According to PBEsol, Al2 N2 Ti3 V1 [P3m1, No. 156] has an elastic stiffness c33 of 321.4 GPa, an elastic stiffness c44 of 139.7 GPa, a Poisson's ratio (Voigt–Reuss–Hill average) of 0.198, a longitudinal wave velocity of the polycrystalline aggregate of 8.627 km/s, a transverse sound velocity v_t of the polycrystalline aggregate of 5.292 km/s and a Θ_D (elastic) of 749.6 K.

At the PBEsol level, Ag4 Pd5 [I4/mmm, No. 139] shows an elastic stiffness c33 of 201.0 GPa, an elastic stiffness c44 of 79.40 GPa, a Poisson's ratio (Voigt–Reuss–Hill average) of 0.352, a longitudinal wave velocity of the polycrystalline aggregate of 4.494 km/s, a transverse sound velocity v_t of the polycrystalline aggregate of 2.145 km/s and a Θ_D (elastic) of 288.8 K.

According to PBEsol, O1 Ti12 Zr6 [R-3m, No. 166] has an elastic stiffness c33 of 189.3 GPa, an elastic stiffness c44 of 32.74 GPa, a Poisson's ratio (Voigt–Reuss–Hill average) of 0.362, a longitudinal wave velocity of the polycrystalline aggregate of 5.352 km/s, a transverse sound velocity v_t of the polycrystalline aggregate of 2.490 km/s and a Θ_D (elastic) of 319.5 K.

According to PBEsol, Sb3 Sc2 Y1 [I4/mmm, No. 139] has an elastic stiffness c33 of 168.9 GPa, an elastic stiffness c44 of 23.05 GPa, a Poisson's ratio (Voigt–Reuss–Hill average) of 0.272, a longitudinal wave velocity of the polycrystalline aggregate of 4.524 km/s, a transverse sound velocity v_t of the polycrystalline aggregate of 2.533 km/s and a Θ_D (elastic) of 283.7 K.

According to r²SCAN, CsNa2Li3Bi2 [P3m1] has an elastic stiffness c33 of 28.85 GPa, an elastic stiffness c44 of 0.67 GPa, a maximum zone-centre vibrational frequency of the computational cell of 389.2 cm-1, an energy of mixing ΔE_mix (reference states: CsNa5Bi2 and CsLi5Bi2, both in space group P3m1) of 26.14 meV/atom and a Poisson's ratio (Voigt–Reuss–Hill average) of 0.360.

According to PBEsol, ordered Cs0.5Rb0.5ICl6 [R-3m, No. 166] has an elastic stiffness c33 of 27.47 GPa, an elastic stiffness c44 of 2.71 GPa, a maximum zone-centre vibrational frequency of the computational cell of 275.8 cm-1, a median ħω of optical transitions of 4.036 eV, an energy of mixing ΔE_mix (reference states: CsICl6 and RbICl6, both in space group R-3m) of -0.151 meV/atom and a Poisson's ratio (Voigt–Reuss–Hill average) of 0.308.

At the PBEsol level, Ru5 V4 Zr1 [P4/mmm, No. 123] shows an elastic stiffness c33 of 339.6 GPa, an elastic stiffness c44 of 78.79 GPa, a Poisson's ratio (Voigt–Reuss–Hill average) of 0.343, a longitudinal wave velocity of the polycrystalline aggregate of 6.112 km/s, a transverse sound velocity v_t of the polycrystalline aggregate of 2.991 km/s and a Θ_D (elastic) of 415.6 K.

According to PBEsol, Al1 Co3 Nb2 [P63/mmc, No. 194] has an elastic stiffness c33 of 373.2 GPa, an elastic stiffness c44 of 52.40 GPa, a Poisson's ratio (Voigt–Reuss–Hill average) of 0.323, a longitudinal wave velocity of the polycrystalline aggregate of 6.405 km/s, a transverse sound velocity v_t of the polycrystalline aggregate of 3.274 km/s and a Θ_D (elastic) of 466.3 K.

According to PBEsol, Ge4 Ni1 Pd2 [R-3m, No. 166] has an elastic stiffness c33 of 233.9 GPa, an elastic stiffness c44 of 46.60 GPa, a Poisson's ratio (Voigt–Reuss–Hill average) of 0.370, a longitudinal wave velocity of the polycrystalline aggregate of 4.657 km/s, a transverse sound velocity v_t of the polycrystalline aggregate of 2.116 km/s and a Θ_D (elastic) of 280.7 K.

At the PBEsol level, Al2 In1 Ni3 [P4/mmm, No. 123] shows an elastic stiffness c33 of 236.0 GPa, an elastic stiffness c44 of 87.55 GPa, a Poisson's ratio (Voigt–Reuss–Hill average) of 0.309, a longitudinal wave velocity of the polycrystalline aggregate of 5.783 km/s, a transverse sound velocity v_t of the polycrystalline aggregate of 3.042 km/s and a Θ_D (elastic) of 433.0 K.

At the PBEsol level, Al1 Ca2 Cu3 Ge4 [P-4m2, No. 115] shows an elastic stiffness c33 of 167.9 GPa, an elastic stiffness c44 of 49.60 GPa and a Poisson's ratio (Voigt–Reuss–Hill average) of 0.268.

At the r²SCAN level, CsSrTeF [P4/nmm] shows an elastic stiffness c33 of 62.17 GPa, an elastic stiffness c44 of 1.96 GPa, a maximum zone-centre vibrational frequency of the computational cell of 243.7 cm-1, a Poisson's ratio (Voigt–Reuss–Hill average) of 0.389, a longitudinal wave velocity of the polycrystalline aggregate of 2.727 km/s and a transverse sound velocity v_t of the polycrystalline aggregate of 1.164 km/s.

At the PBEsol level, Ir1 O4 Ru1 [I41md, No. 109] shows an elastic stiffness c33 of 635.0 GPa, an elastic stiffness c44 of 114.7 GPa, a Poisson's ratio (Voigt–Reuss–Hill average) of 0.342, a longitudinal wave velocity of the polycrystalline aggregate of 6.732 km/s, a transverse sound velocity v_t of the polycrystalline aggregate of 3.299 km/s and a Θ_D (elastic) of 505.5 K.

According to PBEsol, HfNiGe2 [P4/nmm] has an elastic stiffness c33 of 199.2 GPa, an elastic stiffness c44 of 97.17 GPa, a Poisson's ratio (Voigt–Reuss–Hill average) of 0.269, a longitudinal wave velocity of the polycrystalline aggregate of 4.838 km/s, a transverse sound velocity v_t of the polycrystalline aggregate of 2.722 km/s and a Θ_D (elastic) of 361.8 K.

According to PBEsol, Y5Sc4Rh4 [I4/m] has an elastic stiffness c33 of 98.71 GPa, an elastic stiffness c44 of 24.84 GPa, a Poisson's ratio (Voigt–Reuss–Hill average) of 0.405, a longitudinal wave velocity of the polycrystalline aggregate of 4.118 km/s, a transverse sound velocity v_t of the polycrystalline aggregate of 1.643 km/s and a Θ_D (elastic) of 197.8 K.

According to PBEsol, Fe1 La1 Si3 [I4mm, No. 107] has an elastic stiffness c33 of 218.8 GPa, an elastic stiffness c44 of 75.35 GPa, a Poisson's ratio (Voigt–Reuss–Hill average) of 0.245, a longitudinal wave velocity of the polycrystalline aggregate of 6.318 km/s, a transverse sound velocity v_t of the polycrystalline aggregate of 3.669 km/s and a Θ_D (elastic) of 475.6 K.